Simulation summary

Formula & System & Method & Remark & Result \\
\hline
an interstitial O2 molecule in amorphous InGaZnO4 of low density (5.53 g/cm³) & at a site beside a void where it rests at charge 0 as a triplet O2 molecule, with O bonded to no metal, and O bonded to no metal, Fermi level at the conduction band minimum, against O2 gas & HISS & a learned potential made the glass; not checked against measurements, and a related check on crystals missed; without dispersion; one site in one model & defect formation energy E^f[X^q] for q = 0 0.01 eV \\
dmpd adsorbed on Ru(10-11) & dmpd: 2,4-dimethylpentadienyl & optB88-vdW//rev-vdW-DF2 & the same calculation in rev-vdW-DF2 missed its lab check & E_form using CH4 gas and H2 gas as references 3.89 eV \\